Simulation summary

tin oxide SnO (Cmce, #64) / r2SCAN+rVV10 / cell length a: 4.522 Å / lattice parameter b: 5.150 Å / unit-cell parameter c: 12.11 Å / volumetric mass density: 6.343 g/cm^3 / mean distance to the closest neighbouring atom: 2.142 Å; vs measured: SnO (cubic or tetragonal): density = 6.446 g/cm³